{"formula": "Sc2CoCuIn4", "sg": "Amm2", "xc": "r2SCAN", "mean Bader atomic volume of scandium [Å^3]": 12.9, "mean Bader atomic volume of cobalt [Å^3]": 17.7, "mean Bader atomic volume of copper [Å^3]": 17.8, "mean Bader atomic volume of indium [Å^3]": 23.2}